Simulation summary

## chromium arsenate (CrAsO4) (space group P-42_1m)
r2SCAN+U results
average volume per atom: 10 Å³/atom